{"formula": "orthorhombic Ni2Si", "sg": "#62", "case": "Cl bound to the Si vacancy, Cl adjacent to 9 Ni, relative to the defect-free crystal and gas-phase Cl2, pure Si as reservoir for the removed Si", "xc": "RPBE on rescaled r2SCAN geometries", "remark": "not checked against measurements", "E_sol (no ZPE) [eV]": 3.80, "ΔE_sol (with r2SCAN ZPE correction) [eV]": 3.82}
{"formula": "gas-phase ligand-exchange reaction Zr(N(CH3)2)4 + SiH2Cl2 → Zr(N(CH3)2)3Cl + SiH2ClN(CH3)2", "xc": "PW6B95-D3(BJ)//ωB97X-D3(BJ)", "remark": "not checked against measurements", "ΔrH(298 K) [kJ/mol]": -100.7}
{"formula": "low-cristobalite SiO2(101) (single-silanol coverage: 4.9 nm⁻²)", "case": "band of the Si-O stretch of OH bonded to Ru and Si (mixed with the C-C stretch of CH2 bonded to two C; 2 modes per cell) at the reacting site after the step Ru(chd)(CO)3 → Ru(chd)(CO)2* + CO (chd = 1,3-cyclohexadiene), 1.6 nm² supercell", "xc": "r2SCAN+rVV10", "remark": "such values missed their lab check in r2SCAN+rVV10; the product may have lower forms", "ω_harm (intensity-weighted mean) [cm⁻¹]": 886, "harmonic band position after H → D exchange [cm⁻¹]": 840}
{"formula": "hydroxylated m-HfO2(-111) with terminal and bridging OH coverages of 2.3 and 2.3 nm⁻²", "case": "surface O atom (bonded to 3 Hf, and to Ge of the adsorbate; 1.4 Å below the adsorbate-free surface's top heavy atom) beside reacted GeCl4 (split into Cl3Ge (on Hf and O) and Cl (on Hf)), 0.76 nm⁻² coverage", "xc": "PBEsol ΔSCF on r2SCAN+rVV10 geometries", "remark": "its lab check passed, but had no case like this; other products may be lower", "binding energy Eb of the oxygen 1s level with respect to the vacuum level of the surface without adsorbates (calibrated to one measured line) [eV]": 535.82, "O 1s BE shift from the substrate signal [eV]": 0.47}
{"formula": "stibnite Sb2S3", "sg": "#62", "case": "Sb-site Er, Wyckoff 4c, CN = 5 (S), d_avg = 2.70 Å, growth conditions minimizing the formation energy, with μ_Er − μ_Er(element) = -5.13 eV and μ_Sb − μ_Sb(element) = 0 eV", "xc": "r2SCAN+rVV10 with HSE06 band edges", "remark": "the guest's 4f shell is frozen; not checked against measurements", "formation energy at the VBM for charge state -1 [eV]": 2.03}
{"formula": "thermal ALD of Cu on Cu(111) from Cu(acac)2, then Al(CH3)3", "case": "doses: 10 Pa for 2 s then 100 Pa for 10 s, with 5 s purges, acac: acetylacetonate", "xc": "a mean-field microkinetic model on optB88-vdW//rev-vdW-DF2 (worse than guessing on published processes)", "remark": "this model missed its lab check; the precursor already loosens a ligand as it lands; the model has no sink for the precursor's carbon, so any that stays limits growth; growth, off the film's composition, with solid Al2O3 favoured; the co-reactant alone keeps depositing its own metal; the cycles swing, perhaps falsely, and their mean is taken", "net Cu atom uptake per ALD cycle at 400 °C [atoms/nm²]": 2.2}
{"formula": "PtSSe (S-Pt-Se upward) on PtS2, AbC BaC stacked heterobilayer", "case": "site order bottom to top, uppercase = anion, coherently strained layers", "xc": "LDA", "remark": "not checked against measurements", "energy difference relative to the AbC AcB stacking configuration [meV per unit cell]": 3.29, "interlayer separation measured between the facing planes of atoms [Å]": 2.591, "potential step (top vacuum minus bottom vacuum) [mV]": 518.8, "rigid-layer shear mode frequency [cm⁻¹]": 21.8, "wavenumber of the rigid-layer breathing mode [cm⁻¹]": 33.9}
{"formula": "cleavage of the Si–O bond by HF in water for the Si(GeH3)3-OH cluster model of SiGe", "case": "3 additional explicit H₂O, etchant at 1 mol L⁻¹, associative reaction path", "xc": "r2SCAN-D4/SMD//B3LYP-D4", "remark": "this method missed its lab check", "ΔG‡ at 25 °C (maximum rise in G from the reactants or any prior minimum) [kJ/mol]": 54.8, "log10 of the Eyring rate constant per bond (s⁻¹) at 25 °C and 1 M etchant": 3.2}
{"formula": "bare (10-10)-oriented AlN surface", "case": "ordered monolayer of the phosphonic acid C7H9O3P (R-PO(OH)2 → RPO3H* + H*, R = benzyl, H* on a surface anion), 2-molecule cell, 2.59 molecules/nm²", "xc": "rev-vdW-DF2", "remark": "this kind of calculation missed its lab check; such tilts were far too large; protons moved, so the layer isn't quite the equation's product", "mean tilt angle θ of the tails relative to the surface normal [deg]": 81.5}
{"formula": "pristine W(100)", "case": "one impact of a neutral 25 eV He atom, projectile launched perpendicular to the surface, aimed to miss top-layer tungsten by 0.93 Å and tungsten 1.5 Å deep by 1.44 Å, 0 K substrate, depths taken from the highest host atom, negative above it", "xc": "r2SCAN molecular dynamics", "remark": "one trajectory, not a mean", "depth of the projectile at t = 415.6 fs [Å]": 4.43}
{"formula": "dimerized Si(100)-(2×1) with one terminal Si-H bond per dimer atom", "case": "etch step Br2(g) → Br (on a further Si) + Br (on a further Si), with the surface's Si-Si parted, and Si-H formed (the first reaction of Br2 near the Si-Si back bond of (*Si)SiBr3; once the site has reacted with 2 HBr), 1.18 nm² supercell", "xc": "HSE06-D3(BJ)//r2SCAN+rVV10", "remark": "r2SCAN+rVV10 missed its lab check on barriers; another bond may react more easily; its electronic state is in doubt", "activation barrier relative to the adsorbed reactants [eV]": 1.23, "relative TS energy (separated reactants = 0) [eV]": 0.78, "ΔE‡_rev [eV]": 1.60, "overall energy barrier (largest rise from any state to a later one) [eV]": 1.23}
{"formula": "rutile TiO2", "sg": "P42/mnm", "case": "Ir on Ti's site, charge +1, spin 1, about D2h symmetry, nucleus: O with 3 Ti at 1.88 to 1.99 Å, 5.39 Å from the atom with the most spin, mean of 4 alike", "xc": "HSE06", "isotropic part of the ¹⁷O hyperfine tensor [MHz]": -0.26, "anisotropic ¹⁷O hyperfine coupling constant b (A∥ = a + 2b) [MHz]": -0.35, "net spin within the atom's Voronoi cell [electrons]": 0.004, "p-orbital spin population in the atom's PAW sphere [electrons]": 0.004}